Within DD-PBE0 on r²SCAN geometries, an interstitial Cu atom in organosilicate glass (SiCOH) with CH3:Si = 1:1 (charge state q = +1, arithmetic mean over cells) (remark: not checked against measurements; the glass is a bond-switching model; a saddle is unconfirmed) is found to have a barrier to migrate 10 Å from its lowest site of 0.81 eV.

Within PBEsol on r²SCAN geometries, an extra Ru atom in organosilicate glass (SiCOH) with one methyl group to three Si (charge +1, mean over cells) (remark: not checked against measurements; the glass is a bond-switching model) is found to have a barrier to migrate 10 Å from its lowest site of 0.72 eV.

an extra Mo atom in hydrogenated amorphous carbon (a-C:H) with 36% H (charge 0, mean over cells) was studied in r²SCAN+rVV10 on r²SCAN geometries (remark: not checked against measurements; the glass is a bond-switching model; an electronic state is unsure; a lower path may be missing), where its barrier to migrate 10 Å from its lowest site equals 4.36 eV.

an additional copper atom in the amorphous SiO2 matrix (charge state q = +1, arithmetic mean over cells) was studied in r²SCAN+rVV10 on r²SCAN geometries (remark: the same calculation in r2SCAN missed its lab check; a learned potential made the glass), where its barrier to migrate 10 Å from its lowest site equals 0.75 eV.

Within r²SCAN, an extra In atom in amorphous Si2N2O (charge +1, mean over cells) (remark: not checked against measurements; a learned potential made the glass; a lower path may be missing) is found to have a barrier to migrate 10 Å from its lowest site of 4.43 eV.

Within DD-PBE0 on r²SCAN geometries, an interstitial Zn atom in organosilicate glass (SiCOH) with CH3:Si = 1:1 (charge state q = 0, arithmetic mean over cells) (remark: not checked against measurements; the glass is a bond-switching model; a lower path may be missing) is found to have a barrier to migrate 10 Å from its lowest site of 1.46 eV.

an additional molybdenum atom in the amorphous Ga2O3 matrix (charge state q = +4, arithmetic mean over cells) was studied in DD-PBE0 on r²SCAN geometries (remark: not checked against measurements; a learned potential made the glass; a saddle is unconfirmed; a lower path may be missing), where its barrier to migrate 10 Å from its lowest site equals 5.26 eV.

an extra Cs atom in organosilicate glass (SiCOH) with two methyl groups to three Si (charge +1, mean over cells) was studied in HSE06 on r²SCAN geometries (remark: not checked against measurements; the glass is a bond-switching model), where its barrier to migrate 10 Å from its lowest site equals 0.89 eV.